Simulation summary

According to r2SCAN with HSE06 band edges, a $\mathrm{V_{Sr}}$ center in Sr$_2$(CN$_2$)Cl$_2$ (C2/m, monoclinic) has a unpaired electrons (charge +2) of 0.00, a unpaired electrons (charge 0) of 0.00, a unpaired electrons (charge -1) of 1 and a unpaired electrons (charge -2) of 0.00.